[DFT (PBE)] orthorhombic CaHfO3: theoretical density = 6.81 g/cm^3, decomposition energy ΔE_d (compound minus competing phases) = -34 meV per atom, cohesion energy = 6.88 eV/atom
[r²SCAN+U] MnO6PbSi2 [C2, no. 5]: average volume per atom = 13.4 Å3/atom
[r2SCAN meta-GGA] HfMn3Rh3Ru [R-3m, no. 166]: net spin moment = 1.58 μ_B/atom
[r2SCAN meta-GGA] KB4F13 [P1]: theoretical density = 2.28 g/cm^3, decomposition energy ΔE_d (compound minus competing phases) = -1 meV per atom
[HSE06 hybrid DFT] CsLuS2 [P63/mmc, no. 194]: calculated electronic band gap = 3.09 eV
[r²SCAN+U] Mn3O6Zn [R3, no. 146]: formation energy per atom = -1.90 eV/atom
[r2SCAN meta-GGA] Mn3As2 [F-43m]: average volume per atom = 20.7 Å3/atom
[r²SCAN+U] F9Fr9Mn2O2 [I4/mmm, no. 139]: calculated electronic band gap = 1.27 eV
[r2SCAN meta-GGA] FeH7K2 [Imm2, no. 44]: average volume per atom = 13.3 Å3/atom
[HSEsol] BaGa2GeSe6 [P1]: calculated min. direct gap = 2.87 eV, theoretical density = 5.21 g/cm^3, decomposition energy ΔE_d (compound minus competing phases) = 7 meV per atom [measured: BaGa2GeSe6 (R3): band gap = 2.81 eV; BaGa2GeSe6 (trigonal, R3): density = 5.201 g/cm³ (calculated from lattice parameters, X-ray)]
[a learned potential, which relaxed it where DFT didn't] B2MgO4 [P21/c, no. 14]: equilibrium volume predicted by a machine-learned interatomic potential = 8.96 Å3/atom, formation energy (MLIP relaxation, no DFT) = -2.841 eV/atom, energy above hull after MLIP-only relaxation = 58 meV per atom
[r2SCAN meta-GGA] B2Hf3Ir3Ni2 [Pbam, no. 55]: maximum local moment m_max = 0.37 μB, saturation magnetisation μ_0M_s = 0.10 T, absolute value of the spin polarization at E_F = 19 %, FM stabilisation energy against the most favourable competing order = 8 meV per magnetic atom